* MgGa11Nb3O24(20-1) (Cm): r2SCAN surface energy 0.88 J m⁻²
* Sn3TeSe2 (Pnma), temperature: 600, bands: hse06, carriers: electrons, doping: 19: AMSET without the carriers' screening of phonons (r2SCAN's bands fitted to HSE06's, with spin-orbit coupling) AMSET thermopower at n = 10¹⁹ cm⁻³ and T = 600 K -232 uV/K, maximum n-type power factor at 600 K (AMSET) 19.5 μW/(cm K²), peak n-type thermoelectric power factor S²σ at 600 K along the most favorable axis, from AMSET 47.7 μW/(cm K²), n-type power factor anisotropy at 600 K (AMSET, best-axis peak over worst-axis value at the same doping) 7.7, ZT at optimal n-type doping (T = 600 K, assumed κ_L) 0.48
* YGe3 (Cmmm): r2SCAN, for the best-conducting or the mean polarisation lowest plasmon energy for the most conductive or the average polarisation 16.09 eV
* MgZnF4 (Cmmm): r2SCAN modulus of elasticity in shear 45 GPa, Young's modulus 119 GPa
* MgSi10C10 (P3m1): PBEsol ΔH_f -0.23 eV atom⁻¹
* Sc2TeS (R3m): Boltzmann transport at a constant relaxation time (r2SCAN's bands fitted to HSE06's, with spin-orbit coupling) Fermi surface complexity factor at room temperature for a hole concentration of 10²⁰ cm⁻³ 1.0
* MgBe13Te14 (P3), (21-30) surface: r2SCAN surface energy 0.38 J m⁻²
* Mg2RhPdIn2 (P-4m2): r2SCAN ΔH_f -0.52 eV atom⁻¹
* LiScNiGa (F-43m), spin-orbit: if heavy: r2SCAN r2SCAN resistivity of a square wire of width 8 nm at room temperature, including any spin-orbit correction 58.3 μΩ-cm
* LuSb3O6 (Pc): r2SCAN ΔH_f -1.90 eV atom⁻¹
* Y2ThGe4Si8O4(10-17) (R-3m): r2SCAN surface energy 1.22 J m⁻²
* V3W (Fm-3m): r2SCAN calculated density 9.98 g/cc, E_compound − E_competing phases 1 meV/atom, cohesion energy 5.54 eV atom⁻¹, DOS at E_F 1.20 per eV per atom
* Ir2B (P63/mmc): r2SCAN frequency of the lowest-lying optic mode at the zone centre 27 1/cm, highest Γ-point phonon frequency without LO–TO splitting 664 1/cm
* HgBi2(0001) (P-3m1): r2SCAN+rVV10 vacuum work function 4.03 eV
* Li2Ca5Si4S8 (P-3m1): r2SCAN+rVV10 theoretical Kane energy parameter of the lowest vertical band-to-band transition 1.31 eV
* Sb4O4BrF3(100) (P-1): r2SCAN+rVV10 surface energy 0.12 J m⁻²